With r²SCAN, we obtain for CoFePtRh in I-4m2 an atomic volume of 13 Å³ per atom.
With r²SCAN, we obtain for CoSiTa in Pnma an absorption cross section per unit volume of a small sphere in water from 400 to 700 nm of 12 μm²/μm³ and an absorption cross section per unit volume of a small sphere in water from 700 to 1350 nm of 3.4 μm²/μm³.